Calculated properties

| Crystal | Case | Theory | Remark | Result |
|---|---|---|---|---|
| pristine InP(110) | C atom (in C2H6Al; bonded to 3 H and Al; C-Al 1.98 Å) of the adsorbed product of the step AlMe3 → AlMe2* + Me*, coverage = 0.68/nm2 | PBEsol ΔSCF on r²SCAN+rVV10 geometries | its lab check passed, but had no case like this; the product may have lower forms | C 1s core ionization energy (relative to the vacuum level of the surface with no adsorbate, calibrated using one experimental peak) 288.54 eV |
| hydroxylated monoclinic ZrO2(-111), with 4.5 bridging OH per nm² | C atom (bonded to N and 3 C; one of 2 alike) of intact adsorbed SiH2(NHtBu)2, coverage 0.75 per nm² | r²SCAN ΔSCF on r²SCAN+rVV10 geometries | its lab check passed, but had no case like this; a bond of the surface opens | C 1s core ionization energy (relative to the vacuum level of the surface with no adsorbate, calibrated using one experimental peak) 290.62 eV |
| pristine (-111) facet of m-HfO2 | C atom (bonded to O and Co, and to O of the surface) of intact adsorbed dicobalt hexacarbonyl tert-butylacetylene, coverage = 0.76/nm2 | PBEsol ΔSCF on r²SCAN+rVV10 geometries | its lab check passed, but had no case like this; at best metastable, as a reacted form is lower; less sure, as electrons probably drifted into a level that the hole pulls down | C 1s core ionization energy (relative to the vacuum level of the surface with no adsorbate, calibrated using one experimental peak) 292.26 eV |
| β-Si3N4(0001) with 6.0 OH and 6.0 NH per nm² | C atom (in C11H24N3Zr; bonded to H, 2 C and Zr; one of 5 alike) of reacted ZrCp(NMe2)3 (turned into C11H24N3Zr (with H from the slab, on O)), coverage 0.67 per nm² | HSE06 ΔSCF on r²SCAN+rVV10 geometries | its lab check passed, but had no case like this; the surface is metastable, as it has a lower form; other products may be lower | C 1s core ionization energy (relative to the vacuum level of the surface with no adsorbate, calibrated using one experimental peak) 289.90 eV |
| hydroxyl-covered anatase TiO2(001) with a terminal OH density of 4.7 × 10¹⁴ cm⁻² | C atom (bonded to 3 H and N; one of 8 alike) of intact adsorbed Hf(NMe2)4, coverage = 0.78/nm2 | HSE06 ΔSCF on r²SCAN+rVV10 geometries | its lab check passed, but had no case like this; the real surface's full reconstruction is left out; at best metastable, as a reacted form is lower | C 1s core ionization energy (relative to the vacuum level of the surface with no adsorbate, calibrated using one experimental peak) 290.86 eV |
| pristine copper (111) substrate | C atom (in CH3; bonded to 3 H, and to Cu of the surface) of the adsorbed product of the step AlMe* → Al* + Me* (earlier: AlMe3 monomer dissociates at its bond to Me, then the fragment gives Me to the face), coverage = 1.14/nm2 | r²SCAN ΔSCF on r²SCAN+rVV10 geometries | its lab check passed, but had no case like this; the product may have lower forms | C 1s core-level binding energy relative to E_F (calibrated against one experimental peak) 282.53 eV |
| clean C54-TiSi2(001) | C atom (bonded to H, 2 C and Zr; one of 5 alike) of intact adsorbed ZrCp(NMe2)3, coverage = 0.64/nm2 | r²SCAN ΔSCF on r²SCAN+rVV10 geometries | its lab check passed, but had no case like this; the thin slab distorts; the surface is metastable, as it has a lower form; at best metastable, as a reacted form is lower; a charge-transfer final state, so the main line may lie higher | C 1s core-level binding energy relative to E_F (calibrated against one experimental peak) 285.28 eV |
| SiO2(101) (α-cristobalite, single SiOH: 4.9 nm⁻²) | C atom (in C5H14OSbSiTe; bonded to 3 H and C) of the adsorbed product of the step O-Sb(OEt)2* + Te(SiMe3)2 → O-Sb(OEt)(Te(SiMe3))* + SiMe3(OEt) (earlier: Sb(OEt)3 binds at O-H and loses OEt as EtOH), coverage = 0.61/nm2 | PBEsol ΔSCF on r²SCAN+rVV10 geometries | its lab check passed, but had no case like this; the product may have lower forms; less sure, as electrons probably drifted into a level that the hole pulls down | C 1s core ionization energy (relative to the vacuum level of the surface with no adsorbate, calibrated using one experimental peak) 290.27 eV |
| pristine Cu2O(111) | C atom (in C4H10AlO; bonded to 3 H and C) of reacted AlMe2(OiPr) (split into C4H10AlO (on Cu and O) and CH3 (on O)), coverage = 0.81/nm2 | PBEsol ΔSCF on r²SCAN+rVV10 geometries | its lab check passed, but had no case like this; another termination may be more stable; the surface is metastable, as it has a lower form; includes a rearrangement of the slab; other products may be lower | C 1s core ionization energy (relative to the vacuum level of the surface with no adsorbate, calibrated using one experimental peak) 290.09 eV |
| pristine AlN(10-10) | C atom (in C9H24HfN3; bonded to 3 H and N; C-N 1.45 Å; one of 2 alike) of reacted Hf(NEtMe)4 (split into C9H24HfN3 (on Al and N) and C3H8N (on Al)), coverage = 0.59/nm2 | PBEsol ΔSCF on r²SCAN+rVV10 geometries | its lab check passed, but had no case like this; other products may be lower | C 1s core ionization energy (relative to the vacuum level of the surface with no adsorbate, calibrated using one experimental peak) 290.94 eV |
| hydroxylated wurtzite ZnO(10-10), with 3.0 terminal OH, 3.0 bridging OH and 3.0 H2O per nm² | C atom (in C2H3O2; bonded to 3 H and C) of reacted acetic acid (split into C2H3O2 (on Zn) and H (on O)), coverage 0.75 per nm² | HSE06 ΔSCF on r²SCAN+rVV10 geometries | other products may be lower | C 1s core ionization energy (relative to the vacuum level of the surface with no adsorbate, calibrated using one experimental peak) 290.26 eV |
| Ir(111), with a quarter layer of O in fcc hollows (2×2) | C atom (bonded to O and Co, and to Ir of the surface; one of 2 alike) of intact adsorbed CoCp(CO)2, coverage 0.98 per nm² | r²SCAN ΔSCF on r²SCAN+rVV10 geometries | its lab check passed, but had no case like this; at best metastable, as a reacted form is lower; a bond of the surface opens | C 1s core-level binding energy relative to E_F (calibrated against one experimental peak) 285.80 eV |
| bare α-Al2O3(1-102) | C atom (in C5H7O2; bonded to O and 2 C; one of 2 alike) of reacted acetylacetone (enol) (split into C5H7O2 (on Al) and H (on O)), coverage 0.82 per nm² | PBEsol ΔSCF on r²SCAN+rVV10 geometries | other products may be lower; less sure, as electrons probably drifted into a level that the hole pulls down | C 1s core ionization energy (relative to the vacuum level of the surface with no adsorbate, calibrated using one experimental peak) 292.24 eV |
| pristine ruthenium (0001) substrate | C atom (in C5O5W; bonded to O and W, and to 2 Ru of the surface) of the adsorbed product of the step W(CO)6 → W(CO)5* + CO*, coverage = 0.99/nm2 | RPBE ΔSCF on r²SCAN+rVV10 geometries | its lab check passed, but had no case like this; the product may have lower forms | C 1s core-level binding energy relative to E_F (calibrated against one experimental peak) 285.36 eV |
| clean (0001) surface of hexagonal La2O3 | C atom (bonded to 3 F and C; one of 2 alike) of intact adsorbed hexafluoroacetylacetone (enol), coverage = 0.83/nm2 | PBEsol ΔSCF on r²SCAN+rVV10 geometries | its lab check passed, but had no case like this; a little less sure, as it converged slowly | C 1s core ionization energy (relative to the vacuum level of the surface with no adsorbate, calibrated using one experimental peak) 296.54 eV |
| bare 4H-SiC(11-20) | surface C atom (bonded to 3 Si, and to C of the adsorbate; level with the adsorbate-free surface's top heavy atom) beside intact adsorbed aniline, coverage 0.93 per nm² | PBEsol ΔSCF on r²SCAN+rVV10 geometries | - | C 1s core ionization energy (relative to the vacuum level of the surface with no adsorbate, calibrated using one experimental peak) 289.05 eV; C 1s relative binding energy (substrate line set to zero) 0.95 eV |
| pristine GaN(10-10) | C atom (in C2H7Si; bonded to 3 H and Si; one of 2 alike) of reacted SiHMe3 (split into C2H7Si (on N) and CH3 (on Ga)), coverage = 1.01/nm2 | HSE06 ΔSCF on r²SCAN+rVV10 geometries | its lab check passed, but had no case like this; other products may be lower | C 1s core ionization energy (relative to the vacuum level of the surface with no adsorbate, calibrated using one experimental peak) 289.28 eV |
| bare Ta(110) | C atom (in C2H4; bonded to 3 H and C) of reacted GaEt3 (split into C2H5Ga (on Ta), C2H5 (on Ta), C2H4 (on Ta) and H (on Ta)), coverage 0.81 per nm² | RPBE ΔSCF on r²SCAN+rVV10 geometries | its lab check passed, but had no case like this; other products may be lower | C 1s core-level binding energy relative to E_F (calibrated against one experimental peak) 285.01 eV |
| pristine titanium (0001) substrate | C atom (in C4H10NSi; bonded to 2 H and Si, and to 2 Ti of the surface) of reacted SiMe2(NMe2)2 (split into C4H10NSi (on Ti), 2 × H (on Ti) and C2H6N (on Ti)), coverage = 0.84/nm2 | RPBE ΔSCF on r²SCAN+rVV10 geometries | its lab check passed, but had no case like this; other products may be lower | C 1s core-level binding energy relative to E_F (calibrated against one experimental peak) 283.72 eV |
| clean (111) facet of bixbyite-structured In2O3 | C atom (bonded to 3 H and N; C-N 1.46 Å; one of 5 alike) of intact adsorbed HfCp(NMe2)3, coverage = 0.56/nm2 | PBEsol ΔSCF on r²SCAN+rVV10 geometries | its lab check passed, but had no case like this; at best metastable, as a reacted form is lower | C 1s core ionization energy (relative to the vacuum level of the surface with no adsorbate, calibrated using one experimental peak) 290.99 eV |
| pristine molybdenum (110) substrate | C atom (bonded to 2 H, N and C; one of 6 alike) of intact adsorbed Ta(NtBu)(NEt2)3, coverage = 0.65/nm2 | r²SCAN ΔSCF on r²SCAN+rVV10 geometries | its lab check passed, but had no case like this | C 1s core-level binding energy relative to E_F (calibrated against one experimental peak) 285.47 eV |
| pristine aluminum (111) substrate | C atom (in C5H5; bonded to H and 2 C, and to Al of the surface) of the adsorbed product of the step CoCp2 → Co(C5H5)* + C5H5*, coverage = 0.91/nm2 | PBEsol ΔSCF on r²SCAN+rVV10 geometries | its lab check passed, but had no case like this; the product may have lower forms | C 1s core-level binding energy relative to E_F (calibrated against one experimental peak) 284.33 eV |
| pristine cobalt (0001) substrate | C atom (bonded to 2 H, N and C) of intact adsorbed BuNH2, coverage = 1.19/nm2 | PBEsol ΔSCF on r²SCAN+rVV10 geometries | its lab check passed, but had no case like this; the hole is probably overscreened in this small cell | C 1s core-level binding energy relative to E_F (calibrated against one experimental peak) 285.89 eV |
| pristine tungsten (110) substrate | C atom (bonded to H, 2 C and Pt, and to W of the surface) of intact adsorbed Pt(MeCp)Me3, coverage = 0.88/nm2 | PBEsol ΔSCF on r²SCAN+rVV10 geometries | its lab check passed, but had no case like this; partly dissociated, with a bond stretched by over 18%; at best metastable, as a reacted form is lower | C 1s core-level binding energy relative to E_F (calibrated against one experimental peak) 284.32 eV |
| pristine CoSi2(111) terminated by a complete Si–Co–Si triple layer | C atom (in CH3In; bonded to 3 H and In) of reacted InMe3 (split into CH3In (on Co and Si), CH3 (on Co and Si) and CH3 (on Si)), coverage = 0.91/nm2 | PBEsol ΔSCF on r²SCAN+rVV10 geometries | its lab check passed, but had no case like this; other products may be lower | C 1s core-level binding energy relative to E_F (calibrated against one experimental peak) 283.73 eV |
| fluorinated bixbyite Y2O3(111) at a bridging F coverage of 3.1 nm⁻² | C atom (in C5HF6O2; bonded to O and 2 C; one of 2 alike) of reacted hexafluoroacetylacetone (enol) (split into C5HF6O2 (on Y) and H (on O)), coverage = 0.52/nm2 | PBEsol ΔSCF on r²SCAN+rVV10 geometries | its lab check passed, but had no case like this; other products may be lower; less sure, as electrons probably drifted into a level that the hole pulls down | C 1s core ionization energy (relative to the vacuum level of the surface with no adsorbate, calibrated using one experimental peak) 292.34 eV |
| bare θ-TaN(0001), ending in Ta | C atom (in C4H12NSi; bonded to 3 H and Si) of reacted SiMe3(NMe2) (split into C4H12NSi (on Ta), CH2 (on Ta) and H (on Ta)), coverage = 1.12/nm2 | PBEsol ΔSCF on r²SCAN+rVV10 geometries | its lab check passed, but had no case like this; the surface is metastable, as it has a lower form; other products may be lower | C 1s core-level binding energy relative to E_F (calibrated against one experimental peak) 284.07 eV |